Computed values

compound, space group, functional, remark, energy of mixing from Cd2HgS3 and Zn2HgS3 in the Cmc21 structure [meV/atom]
Hg2Cd3ZnS6, P1, DFT (LDA), doubtful: it includes the strain energy of another functional's geometry, 4.596